DFT results

single Ge atom adsorbed on Mg(0001) by RPBE (remark: the same calculation in r2SCAN+rVV10 missed its lab check on barriers) → hopping diffusion barrier in the easiest direction 0.091 eV, barrier for exchange with a surface atom 0.429 eV
MgAl2O4 glass, one H2O molecule by transition-state theory on rev-vdW-DF2 on r²SCAN+rVV10 geometries (remark: not checked against measurements; a learned potential made the glass; for the intact gas, which may also react with the glass; may be too low, as a cell with no path isn't counted; uncertain by an order of magnitude or more; a real film may be far more permeable; in some cells the gas reacts beyond the saddle) → log10 of the permeability in mol/(m s Pa) (dilute gas, 25 °C, median over 2 cells) -60.7, log10 of the permeability in mol/(m s Pa) (dilute gas, 200 °C, median over 2 cells) -44.4, log10 of the permeability in mol/(m s Pa) (dilute gas, 400 °C, median over 2 cells) -36.1